Simulation summary

W3VS4Se4 [P-6m2], I substituting for Se (site 2 of 2), 25% I
functional: LDA
near-Fermi-level density of states (DOS, window half-width ≈ 0.4 eV): 0.342 states/eV per atom
net spin magnetisation per cell: 0.000 μB
maximum local spin moment: 0.000 μB

AuTl2 [I4/mcm], Pb substituting for Tl, 25% Pb
functional: PBEsol
near-Fermi-level density of states (DOS, window half-width ≈ 0.4 eV): 0.432 states/eV per atom

TaMoS4 [P-6m2]
functional: vdW-DF-C09
near-Fermi-level density of states (DOS, window half-width ≈ 0.4 eV): 0.334 states/eV per atom

NbSiC2 [P-4m2], substitutional P impurity at the C site (P_C), 1 in 16
functional: optB88-vdW
near-Fermi-level density of states (DOS, window half-width ≈ 0.4 eV): 0.484 states/eV per atom

OsRu3B8 [Amm2], neutral B-on-Ru antisite (site 2 of 2), 36-atom cell
functional: r²SCAN
near-Fermi-level density of states (DOS, window half-width ≈ 0.4 eV): 0.212 states/eV per atom

ordered Sn0.75Ge0.25 [P-4m2]
functional: LDA
near-Fermi-level density of states (DOS, window half-width ≈ 0.4 eV): 0.070 states/eV per atom
enthalpy of mixing ΔH_mix with respect to pure Fd-3m germanium and Fd-3m tin: 42.33 meV per atom

YTaC2 [R-3m], substitutional Hf impurity at the Ta site (Hf_Ta), 1 in 7
functional: r²SCAN
near-Fermi-level density of states (DOS, window half-width ≈ 0.4 eV): 0.185 states/eV per atom

PtBiSb [R3], substitutional Pb impurity at the Sb site (Pb_Sb) (site 2 of 2), 1 in 8
functional: TPSS
near-Fermi-level density of states (DOS, window half-width ≈ 0.4 eV): 0.336 states/eV per atom

ordered Hf0.25Ti0.75Si2 [C2]
functional: PBEsol
near-Fermi-level density of states (DOS, window half-width ≈ 0.4 eV): 0.281 states/eV per atom

HfZrTiN3 [P3m1], neutral vacant Ti site (Va_Ti), 24-atom cell
functional: PW91
near-Fermi-level density of states (DOS, window half-width ≈ 0.4 eV): 0.296 states/eV per atom

NbW2V3C3 [R3]
functional: vdW-DF-cx
near-Fermi-level density of states (DOS, window half-width ≈ 0.4 eV): 0.481 states/eV per atom
NbVC–WVC mixing energy (P3m1 endmembers as reference): -10.58 meV per atom

Ti2GeSi3 [P2], Nb substituting for Ti (next to 2 Ge and 8 Si), 25% Nb
functional: PW91
near-Fermi-level density of states (DOS, window half-width ≈ 0.4 eV): 0.293 states/eV per atom

ordered Zr0.75Ti0.25Li [I4mm]
functional: PBEsol
near-Fermi-level density of states (DOS, window half-width ≈ 0.4 eV): 0.818 states/eV per atom
ZrLi–TiLi mixing energy (P4/nmm endmembers as reference): 14.21 meV per atom

Li2Pd4ZnSn [R-3m], substitutional Ag impurity at the Zn site (Ag_Zn), 1 in 4
functional: LDA
near-Fermi-level density of states (DOS, window half-width ≈ 0.4 eV): 0.361 states/eV per atom

LaPt5 [P6/mmm], substitutional Cu impurity at the Pt site (Cu_Pt) (6-fold site), 10% Cu
functional: PBEsol
near-Fermi-level density of states (DOS, window half-width ≈ 0.4 eV): 0.679 states/eV per atom

RuPtAl2 [Fm-3m], substitutional Ga impurity at the Al site (Ga_Al), 6.25% Ga
functional: PBEsol
remark: doubtful
near-Fermi-level density of states (DOS, window half-width ≈ 0.4 eV): 0.328 states/eV per atom